K substituting for Rb (site 1 of 2) in RbSe (P31m) (1 in 18) was studied in PET-MAD-S 1.6 (machine-learned potential), where its substitution energy equals -0.02 eV.